crystal, symmetry, system, functional, result
Ca1 O9 P3 Tl1, P-6c2, -, DFT (r2SCAN), formation energy from the elements -2.46 eV/atom
Gd3 O1 Zr1, Pm-3m, -, DFT (r2SCAN), incompressibility 64 GPa
MoPt6Zn, P4/mmm, -, DFT (r2SCAN), volume 15.0 A^3/atom
Cs2Yb2BiAs, P4mm, -, r2SCAN+rVV10, VBM-referenced center of mass of the occupied As 4p partial DOS -2.50 eV
Fe3 Ti2 Zn1, P6₃/mmc, -, DFT (r2SCAN), imaginary part of the interband dielectric function at 0.5 eV 68; imaginary part of the interband dielectric function at 0.75 eV 50; imaginary part of the interband dielectric function at 1 eV 38; imaginary part of the interband dielectric function at 1.25 eV 38; imaginary part of the interband dielectric function at 1.5 eV 34; imaginary part of the interband dielectric function at 2 eV 25
Zr3Ni2RhZn3, P-62m, -, DFT (r2SCAN), average interband dielectric loss factor ε″ over the 800–2500 nm band 39
Hf5 Mn4 Rh1, P4/mmm, -, DFT (r2SCAN), logarithmic derivative of the magnetic moment with respect to volume 1.61; bulk modulus 128 GPa
S1 Sb1 Y1, I4/mmm, -, DFT (r2SCAN), real part of the dielectric function at 633 nm 1.7; ε2 at 633 nm 5.5
La4Zn3Bi8, I-42m, -, r2SCAN+rVV10, electric field gradient Vzz at La -1.71 ×10²¹ V/m²; ηQ(La) 0.79; absolute value of the nuclear quadrupole coupling constant of lanthanum 8.54 MHz; highest La NQR frequency 1.71 MHz
Cl6 Rb1 V1 Zn1, C2, -, hybrid DFT (HSE06), calculated band gap Eg 3.03 eV
Al1 Au3 Zn2, Cmmm, -, DFT (r2SCAN), formation energy from the elements -0.25 eV/atom
F4 Np1 O2 Rb2, C2/m, 237Np Mössbauer spectrum, DFT (r2SCAN), chemical isomer shift of neptunium with respect to NpAl₂ -53 mm/s